Task: estimate the r2SCAN result for In3 La4 Sn1 (I4/mmm) (remark: elastically unstable).
Answer: density 6.83 g/cm³

Task: estimate the r2SCAN result for PrCo2Ga (P2/m).
Answer: density 7.67 g/cm³